| Crystal | Symmetry | Case | Method | Result |
|---|---|---|---|---|
| ZnMgO2 | P3m1 | - | SevenNet-l3i5+D3(BJ) (machine-learned potential) | structural energy difference relative to the Cm form -2.28 meV/atom |
| marcasite FeTe2 | Pnnm | -1% uniaxial strain along [010] | PET-OMat-S (machine-learned potential) | lowest zone-centre optic mode frequency (negative when imaginary) 99.21 cm^-1 |
| Ge4S3Se | - | 2D sheet, lattice fixed to that of Sn4S3Se | HSE06 hybrid DFT | electron affinity χ 3.73 eV |
| ZnNiLa2Sb4 | P-4m2 | - | DFT (PBEsol) | formation energy per atom -0.75 eV/atom |
| Sr4AlSbO8 | C2/m | - | HSE06 hybrid DFT | calculated bandgap 4.07 eV |
| CuCoSi2As2 | R3m | - | SevenNet-l3i5 (machine-learned potential) | second-order elastic constant C44 13.98 GPa |
| ZrTiSe4 | - | sheet | DFT (PBE) | lowest zone-centre optic mode frequency (negative when imaginary) -93.56 cm^-1 |
| ZnCs4Cl6 | Im-3m | uniaxial [001] strain of -3% | DFT (PBEsol) | density ρ 3.086 g/cm^3; mean NN distance 2.811 Å; shortest center-to-vertex distance in the Cs coordination polyhedron 3.357 Å; longest Cs–neighbour distance in the first coordination sphere 3.425 Å; average lateral strain 0.965 % |